Within rSCAN, ordered PtPdGe₀.₅Si₁.₅ (space group Pm, No. 6) (+2% equibiaxial strain in (001)) is found to have a density of states within about 0.2 eV of the Fermi energy of 0.220 states/eV per atom.
Within LAK, SnZr₂CGe₂ (space group I4̄m2, No. 119) (-1.5% equibiaxial strain in (001)) is found to have a density of states within about 0.2 eV of the Fermi energy of 0.397 states/eV per atom and a mean in-plane stress σ∥ (positive = tensile) of -1.374 GPa.
CsCl-type RhIn (space group Pm-3m) was studied in PBE, where its density of states within about 0.2 eV of the Fermi energy equals 0.548 states/eV per atom and its Fermi velocity averaged over the Fermi surface equals 3.868 10⁵ m/s.
Within LDA, ZrSnS₂Se₂ (space group Cm, No. 8) (+2.4% equibiaxial strain in (100)) is found to have a density of states within about 0.2 eV of the Fermi energy of 0.225 states/eV per atom, a strain-induced change in total energy of 9.465 meV/atom and a mean in-plane stress σ∥ (positive = tensile) of 2.625 GPa.
Ti₃W₄ (space group Fmmm, No. 69) (ε_[001] = -0.8%, uniaxial) was studied in PBE, where its density of states within about 0.2 eV of the Fermi energy equals 1.209 states/eV per atom, its strain-induced change in total energy equals 0.666 meV/atom and its uniaxial normal stress (compression negative) equals -1.489 GPa.
Within PBEsol, InSbSe₃ (space group Immm, No. 71) is found to have a density of states within about 0.2 eV of the Fermi energy of 0.354 states/eV per atom.
Within PBEsol, HfWN (space group Cmmm) is found to have a density of states within about 0.2 eV of the Fermi energy of 0.650 states/eV per atom.
rammelsbergite (NiAs2) (space group Pnnm) (+2.4% biaxial strain in the (001) plane) was studied in SCAN, where its density of states within about 0.2 eV of the Fermi energy equals 0.393 states/eV per atom.
ZrV (space group Cmmm, No. 65) was studied in PBEsol, where its density of states within about 0.2 eV of the Fermi energy equals 1.781 states/eV per atom, its Fermi velocity averaged over the Fermi surface equals 3.406 10⁵ m/s, its spin polarization around the Fermi energy equals -3.16 % and its maximum spin magnetic moment on a single atom equals 0.495 μ_B.
MnTe (space group P6₃/mmc, No. 194) was studied in PBE (remark: doubtful), where its density of states within about 0.2 eV of the Fermi energy equals 0.354 states/eV per atom.
MgSn₃S₄ (space group Pmm2, No. 25) (at p = 4.5 GPa) was studied in revTPSS (remark: doubtful), where its density of states within about 0.2 eV of the Fermi energy equals 0.023 states/eV per atom.
NbMoN₂ (space group P6̄m2, No. 187) ([0001]–[11̄00] shear strain: +2.25%) was studied in PBE, where its density of states within about 0.2 eV of the Fermi energy equals 0.414 states/eV per atom, its strain-induced change in total energy equals 4.192 meV/atom and its shear component of the stress tensor equals 5.708 GPa.
rhombohedral V₂O₃ (at p = 2 GPa) was studied in PBEsol (remark: doubtful), where its density of states within about 0.2 eV of the Fermi energy equals 0.308 states/eV per atom and its spin polarization around the Fermi energy equals 16.17 %.
Within PBEsol, NiAs-type NiBi (space group P6₃/mmc, No. 194) (ε_[0001] = -1%, uniaxial) is found to have a density of states within about 0.2 eV of the Fermi energy of 0.634 states/eV per atom, a Fermi velocity averaged over the Fermi surface of 6.312 10⁵ m/s, a strain-induced change in total energy of 0.540 meV/atom and a uniaxial normal stress (compression negative) of -1.004 GPa.
Mo₃Ru₅ (space group Pmm2, No. 25) (-1.5% equibiaxial strain in (001)) was studied in PBE, where its density of states within about 0.2 eV of the Fermi energy equals 1.039 states/eV per atom, its strain-induced change in total energy equals 11.14 meV/atom and its mean in-plane stress σ∥ (positive = tensile) equals -8.098 GPa.
NaAs (space group P4/mmm) (on the lattice of NaSb) was studied in revPBE, where its density of states within about 0.2 eV of the Fermi energy equals 0.515 states/eV per atom and its Fermi velocity averaged over the Fermi surface equals 7.326 10⁵ m/s.
Within PBE, CuZnS₂ (space group P3m1, No. 156) (+3% equibiaxial strain in (0001)) is found to have a density of states within about 0.2 eV of the Fermi energy of 0.572 states/eV per atom, a Fermi velocity averaged over the Fermi surface of 3.298 10⁵ m/s, a strain-induced change in total energy of 14.04 meV/atom and a mean in-plane stress σ∥ (positive = tensile) of 3.828 GPa.
ordered Hf₀.₄Ti₀.₆N (space group R3̄m, No. 166) (+2% biaxial (0001) strain at constant perpendicular cell length) was studied in PBE, where its density of states within about 0.2 eV of the Fermi energy equals 0.424 states/eV per atom, its strain-induced change in total energy equals 15.04 meV/atom and its mean in-plane stress σ∥ (positive = tensile) equals 11.29 GPa.
Within PBE, CdGe₂SiTe₅ (space group P3m1, No. 156) (-2.4% biaxial (0001) strain at constant perpendicular cell length) is found to have a density of states within about 0.2 eV of the Fermi energy of 0.546 states/eV per atom.
TiPtSiGe (space group Pmn2₁, No. 31) (ε_[100] = +1%, uniaxial) was studied in PBEsol (remark: doubtful: the average over energy may be far from the value at the Fermi level itself, and can even change the other way), where its density of states within about 0.2 eV of the Fermi energy equals 0.406 states/eV per atom.
HfSn (space group Pnma, No. 62) was studied in rev-vdW-DF2 (remark: doubtful), where its density of states within about 0.2 eV of the Fermi energy equals 0.233 states/eV per atom.
Mo5Ag2 (space group Fmmm) (-2.25% biaxial strain in the (001) plane) was studied in PBEsol, where its density of states within about 0.2 eV of the Fermi energy equals 0.683 states/eV per atom, its strain-induced change in total energy equals 24.06 meV/atom and its mean in-plane stress σ∥ (positive = tensile) equals -11.18 GPa.
Within PBE, Sn3Si5 (space group R3m) (+2% biaxial strain in the (0001) plane, other dimensions held) (remark: doubtful) is found to have a density of states within about 0.2 eV of the Fermi energy of 0.031 states/eV per atom.
Cu₂FCl (space group P4/mmm, No. 123) (at p = 4 GPa) was studied in AM05 (remark: doubtful), where its density of states within about 0.2 eV of the Fermi energy equals 0.035 states/eV per atom.
Within PBE+D3(BJ), fcc Ag (at p = 6 GPa) is found to have a density of states within about 0.2 eV of the Fermi energy of 0.255 states/eV per atom, a Fermi velocity averaged over the Fermi surface of 14.43 10⁵ m/s, an orientationally averaged unscreened plasma frequency of 9.390 eV and a direction-averaged ρλ of 8.158 10⁻¹⁶ Ω m². As measured, Ag (Fm-3m) at ambient pressure has a plasma energy of 9.2 eV (Drude fit with constant interband permittivity).
ordered In₀.₄Ga₀.₆P₀.₂Sb₀.₈ (space group R3m, No. 160) (-3% biaxial (101̄0) strain at constant perpendicular cell length) was studied in WC (remark: doubtful: the k-mesh, or the interpolation on it, may be too coarse), where its density of states within about 0.2 eV of the Fermi energy equals 0.075 states/eV per atom.
PtNi3Al4 (space group Cmmm) was studied in PBEsol, where its density of states within about 0.2 eV of the Fermi energy equals 0.398 states/eV per atom.
TiNbGe₂ (space group Pmm2, No. 25) was studied in WC, where its density of states within about 0.2 eV of the Fermi energy equals 0.508 states/eV per atom and its Fermi velocity averaged over the Fermi surface equals 5.231 10⁵ m/s.
zinc-blende GaBi (space group F4̄3m, No. 216) (+1% strain along the [110] axis, no transverse cell relaxation) was studied in PW91, where its density of states within about 0.2 eV of the Fermi energy equals 0.098 states/eV per atom.
CaHfNi₄Si₄ (space group C2/m, No. 12) (ε_[100] = +1%, uniaxial) was studied in PBE, where its density of states within about 0.2 eV of the Fermi energy equals 0.631 states/eV per atom.
rock-salt CdTe (space group Fm3̄m, No. 225) was studied in PBEsol, where its density of states within about 0.2 eV of the Fermi energy equals 0.438 states/eV per atom and its Fermi velocity averaged over the Fermi surface equals 5.696 10⁵ m/s.
Within PBEsol, Co₃NiSn₂ (space group Amm2, No. 38) is found to have a density of states within about 0.2 eV of the Fermi energy of 1.205 states/eV per atom, a spin polarization around the Fermi energy of -54.79 % and a maximum spin magnetic moment on a single atom of 0.924 μ_B.